1. Si (silicon), pair made of oxygen at an interstitial site and a nitrogen substitutional, charge +1, Cs symmetry, local vibrational mode: the 2nd highest of 3: RPBE at r2SCAN's lattice harmonic wavenumber (64-site cell, one k-point) 619 cm-1
2. alpha-cristobalite SiO2 (101) surface carrying 4.9 × 10¹⁴ single silanols/cm², band of the O-H stretch of OH bonded to Si (the higher in wavenumber of 2 such; one mode per cell) at the reacting site after the step O-Hf(C5H5)(NMe2)2* → O-HfH(C5H5)(NMe2)* + MeN=CH2 (earlier: HfCp(NMe2)3 binds at O-H and loses NMe2 as HNMe2), in-plane cell area of 1.6 nm²: DFT-PBEsol (remark: such values missed their lab check in r2SCAN+rVV10; the product may have lower forms) harmonic wavenumber 3329 cm-1